Computed values

1. Si$_{3}$N$_{4}$(0001) (β phase, NH$_{2}$: 6.0 nm⁻², NH: 6.0 nm⁻²), surface N atom (bonded to Si, and to Mo of the adsorbate; accepting an H bond from N; level with the adsorbate-free surface's top heavy atom) beside the adsorbed product of the step N-MoF5* + NH3 → N-MoF4(NH2)* + HF (earlier: MoF6 binds at N-H and loses F as HF), coverage 0.67 × 10¹⁴ cm⁻²: r²SCAN on r²SCAN+rVV10 geometries (remark: the product may have lower forms; less sure, as electrons probably drifted into a level that the hole pulls down) Bader charge on N in the core-hole state, including the charge of the hole -1.24 e